Simulation summary

At the PBE0@PBE level, a Vac_Zr^0 center in a sheet of zirconium chloronitride (24-atom host supercell) shows a highest spin magnetic moment among all atomic sites of 0.178 Bohr magnetons.

At the DFT-PBE level, Sn substituting for Al (next to 1 Al and 3 Te) in a sheet of Al2TeSe (1 in 18) shows a highest spin magnetic moment among all atomic sites of 0.036 Bohr magnetons.

At the DFT (LDA) level, a 2D sheet of MnBi2Te4 (R-3m) (N = 2 layers) shows a highest spin magnetic moment among all atomic sites of 4.587 Bohr magnetons.

At the mBJ level, PbBiFeTiO6 (Imm2) shows a highest spin magnetic moment among all atomic sites of 4.050 Bohr magnetons.

According to PBE+D3(BJ), a 2D sheet of Ge2WCrTe6 (R3) (1-layer-thick film) has a highest spin magnetic moment among all atomic sites of 2.769 Bohr magnetons.

At the LAK level, MnCoF4 (Cmm2) shows a highest spin magnetic moment among all atomic sites of 4.617 Bohr magnetons.

At the RPBE level, V2CoNiSi2 (P-4m2) shows a highest spin magnetic moment among all atomic sites of 0.335 Bohr magnetons.

At the PBE+D3(BJ) level, a 2D sheet of MnBi2Se2Te2 (R-3m) (1-layer-thick film) shows a highest spin magnetic moment among all atomic sites of 4.272 Bohr magnetons.